DFT results

sigma-Nb2Pt, (210)-oriented surface | r²SCAN | surface formation energy: 2.59 J/m²
beta-CrPO4, (112)-oriented surface | r2SCAN+U+rVV10 | surface formation energy: 1.27 J/m²
tetragonal Zn5TeSe4 (#82), (100)-oriented surface | r2SCAN+rVV10 | surface formation energy: 0.65 J/m²
rhombohedral Sr9Ca17SnO27 (#160), (11-23)-oriented surface | r²SCAN (remark: may be polar) | surface formation energy: 1.34 J/m²
Co14Au (P42/mnm), (001) surface | r²SCAN | surface formation energy: 1.98 J/m²
orthorhombic La2Pd4Al3 (#64), (010)-oriented surface | r²SCAN | surface formation energy: 1.13 J/m²
Tl2CdGeTe4 (I-42m), (321) surface | r²SCAN | surface formation energy: 0.24 J/m²
monoclinic Ni5Cu6 (#12), (51-1)-oriented surface | r²SCAN | surface formation energy: 1.83 J/m²
monoclinic Zr2CoGe2 (#12), (311)-oriented surface | r²SCAN (remark: perhaps lowered by a distortion) | surface formation energy: 1.88 J/m²
δ-GaSe (#186), (11-20)-oriented surface | r2SCAN+rVV10 | surface formation energy: 0.84 J/m²
Mg4Ag3Al (Im-3m), (110) surface | r²SCAN | surface formation energy: 0.85 J/m²
Ga16Ge8TeS7 (I-4), (101) surface | r²SCAN (remark: may be polar) | surface formation energy: 0.77 J/m²
tetragonal La2MgAl7 (#115), (112)-oriented surface | r²SCAN | surface formation energy: 0.82 J/m²
tetragonal ZrFe4Al8 (#139), (101)-oriented surface | r²SCAN | surface formation energy: 1.94 J/m²
orthorhombic K4BaI6 (#63), (001)-oriented surface | r2SCAN+rVV10 | surface formation energy: 0.25 J/m²
tetragonal MgCdSn2As4 (#82), (101)-oriented surface | r²SCAN (remark: may be polar) | surface formation energy: 0.73 J/m²